IrLaGeSi$_{2}$ [I4mm] by r²SCAN → reflectivity for light of wavelength 450 nm 49 %, reflectivity for light of wavelength 550 nm 50 %, reflectivity for light of wavelength 633 nm 55 %, reflectivity for light of wavelength 650 nm 55 %
In$_{3}$Te [P4/mmm] by r2SCAN+rVV10 → reflectivity for light of wavelength 450 nm 69 %, reflectivity for light of wavelength 550 nm 69 %, reflectivity for light of wavelength 633 nm 72 %, reflectivity for light of wavelength 650 nm 72 %
Sc6Bi3Sb2Te [C2/m] by r2SCAN+rVV10 → reflectivity for light of wavelength 450 nm 46 %, reflectivity for light of wavelength 550 nm 43 %, reflectivity for light of wavelength 633 nm 43 %, reflectivity for light of wavelength 650 nm 43 %
Y3MgPd8 [R3m] by r²SCAN → reflectivity for light of wavelength 450 nm 54 %, reflectivity for light of wavelength 550 nm 60 %, reflectivity for light of wavelength 633 nm 57 %, reflectivity for light of wavelength 650 nm 56 %
ordered Zr$_{0.5}$Ti$_{0.5}$Fe$_{2}$ [F$\bar{4}$3m] by r²SCAN → reflectivity for light of wavelength 450 nm 53 %, reflectivity for light of wavelength 550 nm 64 %, reflectivity for light of wavelength 633 nm 61 %, reflectivity for light of wavelength 650 nm 62 %
BaAsN [C2/m] by r2SCAN+rVV10 → reflectivity for light of wavelength 450 nm 21 %, reflectivity for light of wavelength 550 nm 21 %, reflectivity for light of wavelength 633 nm 33 %, reflectivity for light of wavelength 650 nm 33 %
MoTi$_{2}$ [C2/m] by r²SCAN → reflectivity for light of wavelength 450 nm 53 %, reflectivity for light of wavelength 550 nm 52 %, reflectivity for light of wavelength 633 nm 56 %, reflectivity for light of wavelength 650 nm 57 %
Ag3Au12Al [P4/mmm] by r²SCAN → reflectivity for light of wavelength 450 nm 46 %, reflectivity for light of wavelength 550 nm 72 %, reflectivity for light of wavelength 633 nm 89 %, reflectivity for light of wavelength 650 nm 89 %
Rh$_{5}$Ta$_{2}$Ti [Pbam] by r²SCAN → reflectivity for light of wavelength 450 nm 56 %, reflectivity for light of wavelength 550 nm 52 %, reflectivity for light of wavelength 633 nm 54 %, reflectivity for light of wavelength 650 nm 54 %
Cu$_{16}$Mg$_{6}$Si$_{7}$ [Fm$\bar{3}$m] by r²SCAN → reflectivity for light of wavelength 450 nm 55 %, reflectivity for light of wavelength 550 nm 62 %, reflectivity for light of wavelength 633 nm 57 %, reflectivity for light of wavelength 650 nm 55 %
MgBi2 [P4/nmm] by r2SCAN+rVV10 → reflectivity for light of wavelength 450 nm 58 %, reflectivity for light of wavelength 550 nm 61 %, reflectivity for light of wavelength 633 nm 67 %, reflectivity for light of wavelength 650 nm 68 %
LaAu2GaGe [P4/nmm] by r²SCAN → reflectivity for light of wavelength 450 nm 50 %, reflectivity for light of wavelength 550 nm 52 %, reflectivity for light of wavelength 633 nm 51 %, reflectivity for light of wavelength 650 nm 51 %
Ca$_{2}$SrSi$_{6}$ [C2/m] by r²SCAN → reflectivity for light of wavelength 450 nm 40 %, reflectivity for light of wavelength 550 nm 45 %, reflectivity for light of wavelength 633 nm 43 %, reflectivity for light of wavelength 650 nm 43 %
RuNbTi [Cmcm] by r²SCAN → reflectivity for light of wavelength 450 nm 61 %, reflectivity for light of wavelength 550 nm 62 %, reflectivity for light of wavelength 633 nm 61 %, reflectivity for light of wavelength 650 nm 60 %
ordered SnAs$_{0.2}$P$_{0.8}$ [Immm] by r²SCAN → reflectivity for light of wavelength 450 nm 71 %, reflectivity for light of wavelength 550 nm 69 %, reflectivity for light of wavelength 633 nm 62 %, reflectivity for light of wavelength 650 nm 61 %
Zn$_{2}$Au$_{8}$Si [Immm] by r²SCAN → reflectivity for light of wavelength 450 nm 58 %, reflectivity for light of wavelength 550 nm 67 %, reflectivity for light of wavelength 633 nm 75 %, reflectivity for light of wavelength 650 nm 76 %
Y2AuGe [Amm2] by r²SCAN → reflectivity for light of wavelength 450 nm 49 %, reflectivity for light of wavelength 550 nm 47 %, reflectivity for light of wavelength 633 nm 51 %, reflectivity for light of wavelength 650 nm 50 %
ordered Sr$_{0.5}$Ca$_{0.5}$MgIn [P$\bar{3}$m1] by r²SCAN → reflectivity for light of wavelength 450 nm 51 %, reflectivity for light of wavelength 550 nm 53 %, reflectivity for light of wavelength 633 nm 59 %, reflectivity for light of wavelength 650 nm 58 %
Sn$_{3}$PdRh$_{5}$ [P6$_{3}$/mcm] by r²SCAN → reflectivity for light of wavelength 450 nm 45 %, reflectivity for light of wavelength 550 nm 53 %, reflectivity for light of wavelength 633 nm 58 %, reflectivity for light of wavelength 650 nm 58 %
Pd3Bi [Pmmn] by r²SCAN → reflectivity for light of wavelength 450 nm 53 %, reflectivity for light of wavelength 550 nm 58 %, reflectivity for light of wavelength 633 nm 61 %, reflectivity for light of wavelength 650 nm 60 %
GaAu$_{6}$La$_{2}$ [P$\bar{3}$m1] by r²SCAN → reflectivity for light of wavelength 450 nm 57 %, reflectivity for light of wavelength 550 nm 64 %, reflectivity for light of wavelength 633 nm 64 %, reflectivity for light of wavelength 650 nm 64 %
Au$_{5}$Ag$_{4}$Mg [P4/mmm] by r²SCAN → reflectivity for light of wavelength 450 nm 60 %, reflectivity for light of wavelength 550 nm 81 %, reflectivity for light of wavelength 633 nm 86 %, reflectivity for light of wavelength 650 nm 86 %
Sr2RhAu [P21/m] by r²SCAN → reflectivity for light of wavelength 450 nm 48 %, reflectivity for light of wavelength 550 nm 49 %, reflectivity for light of wavelength 633 nm 48 %, reflectivity for light of wavelength 650 nm 48 %
NbTiSr$_{2}$O$_{6}$ [P4/mmm] by r2SCAN+U → reflectivity for light of wavelength 450 nm 9 %, reflectivity for light of wavelength 550 nm 5 %, reflectivity for light of wavelength 633 nm 1 %, reflectivity for light of wavelength 650 nm 0.0 %
Ag$_{2}$Pd$_{9}$Sc [P4/mmm] by r²SCAN → reflectivity for light of wavelength 450 nm 60 %, reflectivity for light of wavelength 550 nm 57 %, reflectivity for light of wavelength 633 nm 63 %, reflectivity for light of wavelength 650 nm 64 %
InPtPdSr [R3m] by r²SCAN → reflectivity for light of wavelength 450 nm 44 %, reflectivity for light of wavelength 550 nm 55 %, reflectivity for light of wavelength 633 nm 55 %, reflectivity for light of wavelength 650 nm 55 %
Ga$_{4}$Ag$_{2}$Mg [Imm2] by r²SCAN → reflectivity for light of wavelength 450 nm 78 %, reflectivity for light of wavelength 550 nm 80 %, reflectivity for light of wavelength 633 nm 80 %, reflectivity for light of wavelength 650 nm 80 %
Ag6ZnSn [Amm2] by r²SCAN → reflectivity for light of wavelength 450 nm 74 %, reflectivity for light of wavelength 550 nm 78 %, reflectivity for light of wavelength 633 nm 81 %, reflectivity for light of wavelength 650 nm 81 %
IrO2 [Pa-3] by r²SCAN → reflectivity for light of wavelength 450 nm 19 %, reflectivity for light of wavelength 550 nm 18 %, reflectivity for light of wavelength 633 nm 30 %, reflectivity for light of wavelength 650 nm 33 %
AlNi$_{5}$Sc$_{4}$ [P4/mmm] by r²SCAN → reflectivity for light of wavelength 450 nm 38 %, reflectivity for light of wavelength 550 nm 39 %, reflectivity for light of wavelength 633 nm 43 %, reflectivity for light of wavelength 650 nm 44 %
Au$_{4}$Sc$_{3}$Y [R$\bar{3}$m] by r²SCAN → reflectivity for light of wavelength 450 nm 31 %, reflectivity for light of wavelength 550 nm 35 %, reflectivity for light of wavelength 633 nm 52 %, reflectivity for light of wavelength 650 nm 53 %
AlZnCu$_{2}$Sr [Imm2] by r²SCAN → reflectivity for light of wavelength 450 nm 62 %, reflectivity for light of wavelength 550 nm 75 %, reflectivity for light of wavelength 633 nm 76 %, reflectivity for light of wavelength 650 nm 76 %